DFT results

Compound & Space group & Functional & Remark & Highest-frequency Γ mode without LO–TO splitting [1/cm] \\
\hline
wurtzite MgSe & P63mc & DFT-r2SCAN & without LO-TO splitting & 300 \\
TiAl & Fd-3m, cubic & DFT-r2SCAN & without LO-TO splitting & 291 \\